Calculated properties

[GGA-PBEsol] Y₄AuAl₃ [P4/mmm, #123], (1 1 0)-oriented surface, 5.0 Å film (remark: doubtful): density of states within about 0.2 eV of the Fermi energy = 0.848 states/eV per atom
[WC] Ru3Rh2CoAl6 [Immm], (001) surface, 18.8 Å film: density of states within about 0.2 eV of the Fermi energy = 0.453 states/eV per atom